r2SCAN+rVV10 predicts that the band of the umbrella of CH3 bonded to N (6 modes per cell) at the reacting site after the step O-SiMe3* + Sn(NMe2)4 → O-Sn(NMe2)3* + SiMe3(NMe2) (earlier: SiMe3(NMe2) binds at O-H and loses NMe2 as HNMe2) on OH-terminated α-cristobalite SiO2(101) with 4.9 single Si-OH groups per nm² (1.6 nm² cell) (remark: such values missed their lab check in r2SCAN+rVV10; the product may have lower forms) has a harmonic wavenumber of the band's lowest mode of 1424 cm-1 and a harmonic wavenumber of the band's highest mode of 1460 cm-1.